DFT results

crystal; system; method; remark; highest power factor over relaxation time (300 K) [×10¹⁰ W/(m K² s)]; highest power factor over relaxation time (600 K) [×10¹⁰ W/(m K² s)]; highest power factor over relaxation time (900 K) [×10¹⁰ W/(m K² s)]
MgCu2-type BaPd₂; free holes; r2SCAN + SOC; The undoped crystal's own electrons and holes change the coefficient by 10 μV/K or more up to 10²⁰ per cm³ at 300 K, up to 10²⁰ at 600 K and up to 10²¹ at 900 K, and the second set's often at heavier doping and lower temperature too. Those values, of which some even have their sign reversed, hang on the overlap, and on giving electrons and holes the same relaxation time. HSE06 gives these bands no gap; 0.34; 1.2; 1.6